First-principles data

1. reaction TaCp(CO)* → Ta(Cp)* + CO* on N-terminated ε-TaN(10-11): rev-vdW-DF2 (remark: this method missed its lab check; an earlier saddle may be higher) forward activation barrier from the adsorbed reactant 1.40 eV
2. GaAs(110), with one OH on each top Ga and one H on each top As, etch step *Ga + *AsH2 + HF(g) → *Ga-F + AsH3(g) (HF turning AsH2 into AsH3; once the site has reacted with 1 HF), 1.35 nm² cell: r²SCAN+rVV10 (remark: a surface atom is also pulled from its site; the surface is metastable, as it has a lower form) zero-point vibrational energy correction to the overall reaction energy, separated reactants to separated products -0.03 eV
3. methylated amorphous SiO2 (a model of SiOCH), with 2.8 Si-CH3 and 1.4 OH per nm², reaction O-H* + Si3H8 → O-SiH2(SiH3)* + SiH4, 1.45 nm² cell, gas at 10 Pa: transition-state theory on ωB97M-V//r²SCAN+rVV10 (remark: r2SCAN+rVV10 missed its lab check on sticking probabilities; one patch of a glass that a learned potential made; the slab may have a lower form; with estimated vibrations) log10 of the net turnover frequency in s⁻¹ at 150 °C, neglecting competing reactions -16.2, log10 of the net turnover frequency in s⁻¹ at 250 °C, neglecting competing reactions -13.2, log10 of the net turnover frequency in s⁻¹ at 350 °C, neglecting competing reactions -11.2, log10 of the net turnover frequency in s⁻¹ at 450 °C, neglecting competing reactions -9.7
4. RbAu5 (space group P6/mmm), r2SCAN-relaxed structure: LAK + Boltzmann transport with a constant mean free path (remark: not checked against measurements) relative resistivity change in a transverse magnetic field (orbital effect, averaged over three axes, B times mean free path of 100 T nm) 2.8 %, relative resistivity change in a transverse magnetic field (orbital effect, averaged over three axes, B times mean free path of 1000 T nm) 58 %, orbital Δρ∥/ρ0 averaged over three axes at Bℓ = 100 T·nm 1.3 %, orbital Δρ∥/ρ0 averaged over three axes at Bℓ = 1000 T·nm 23 %